[DD-PBE0 on HSE06 geometries] ordered Hf0.5Zr0.5O2 (Pc, no. 7), nearest-neighbor Va(O)–Ta(Hf) pair, polar orthorhombic phase, Hf and Zr in alternate (001) planes, charge 0, spin 1/2, on the O site with 2 Hf and 2 Zr at a mean 2.19 Å, about C1 symmetry, nucleus: Zr with 6 O at 2.07 to 2.36 Å, 3.27 Å from the atom with the most spin (remark: hardly checked against measurements for such a metal; the isotropic part lacks core polarization): axial hyperfine parameter b of ⁹¹Zr (defined by A∥ = a + 2b) = -2.42 MHz
[r²SCAN on HSE06 geometries] zircon (ZrSiO4), nearest-neighbor H(i)–Va(O) pair, charge 0, spin 1/2, about Cs symmetry, nucleus: Zr with 7 O at 2.14 to 2.29 Å, with the most spin (remark: hardly checked against measurements for such a metal; this charge is never the stable one; the orbital term is left out, and may be large; the isotropic part lacks core polarization; in a test radical the isotropic part was over 25% off the all-electron value): axial hyperfine parameter b of ⁹¹Zr (defined by A∥ = a + 2b) = -13.5 MHz
[DD-PBE0 on HSE06 geometries] monoclinic ZrO2, nearest-neighbor H(i)–Cl(O) pair, charge -1, spin 1/2, on the O site with 3 Zr at a mean 2.09 Å, about C1 symmetry, nucleus: Zr with 7 O at 2.05 to 2.28 Å, 3.17 Å from the atom with the most spin (remark: hardly checked against measurements for such a metal; the orbital term is left out, and may be large; the isotropic part lacks core polarization): axial hyperfine parameter b of ⁹¹Zr (defined by A∥ = a + 2b) = -4.55 MHz